Simulation summary

According to r²SCAN, Ga3AlP2Sb2 (No. 25) has a wavenumber of the lowest-lying optical phonon at the Brillouin zone centre (negative if imaginary) of 56.39 cm^-1. At the r²SCAN level, BaSrSn2Te4 (No. 10) shows a wavenumber of the lowest-lying optical phonon at the Brillouin zone centre (negative if imaginary) of 27.28 cm^-1, a mean clamped-ion dielectric constant of 10.03 and a static refractive index n(0) averaged over directions of 3.167. At the HSE12 level, LaS2 (C2/m) shows a wavenumber of the lowest-lying optical phonon at the Brillouin zone centre (negative if imaginary) of 71.75 cm^-1. According to GGA-PBEsol, Ag4CuAl5 (P4/mmm) has a wavenumber of the lowest-lying optical phonon at the Brillouin zone centre (negative if imaginary) of 12.55 cm^-1. At the DFT-LDA level, MAX-phase Ti2AlN shows a wavenumber of the lowest-lying optical phonon at the Brillouin zone centre (negative if imaginary) of 109.7 cm^-1. According to r²SCAN, Ga4P2AsSb (No. 156) (+2% uniaxial strain along [1-100], other dimensions held) has a wavenumber of the lowest-lying optical phonon at the Brillouin zone centre (negative if imaginary) of 44.70 cm^-1. According to PET-OMat-S (machine-learned potential), YScAu2Ge2 (P3m1) has a wavenumber of the lowest-lying optical phonon at the Brillouin zone centre (negative if imaginary) of 63.37 cm^-1. At the HSE level, NbAg2Cu (P4/mmm) shows a wavenumber of the lowest-lying optical phonon at the Brillouin zone centre (negative if imaginary) of 96.08 cm^-1. According to rev-vdW-DF2, ordered Sn0.5Ge0.5O (No. 129) (+2% uniaxial strain along [100], other dimensions held) has a wavenumber of the lowest-lying optical phonon at the Brillouin zone centre (negative if imaginary) of -60.77 cm^-1. At the rVV10 level, HfZr3SeTe7 (No. 6) shows a wavenumber of the lowest-lying optical phonon at the Brillouin zone centre (negative if imaginary) of 23.47 cm^-1. According to HSE, Rh2ZnIn (No. 123) (+1% biaxial strain in the (110) plane) has a wavenumber of the lowest-lying optical phonon at the Brillouin zone centre (negative if imaginary) of 125.6 cm^-1. At the GFN1-xTB (tight binding) level, ordered WS1.25Se0.75 (No. 156) (at 1.5 GPa) shows a wavenumber of the lowest-lying optical phonon at the Brillouin zone centre (negative if imaginary) of 18.64 cm^-1.